Simulation summary

We ran r²SCAN on AgLaSb$_2$ [P4/nmm] and found that its density is 7.57 g/cm³, its energy above competing phases is -60 meV/atom, its cohesive energy is 3.82 eV/atom and its states at Fermi level is 0.17 per eV per atom.